DFT-HSE06 predicts that monoclinic Cr<sub>2</sub>MnAg<sub>2</sub>S<sub>6</sub> (C2/m) has a formation energy per atom of -0.7 eV/atom.